First-principles data

formula & space group & functional & net magnetic moment μ [μB/atom] \\
\hline
Pt3HgIn2 & P-6m2 & r2SCAN+rVV10 & 0.00 \\
BaInSnP$_{2}$ & P-3m1 & r²SCAN & 0.00 \\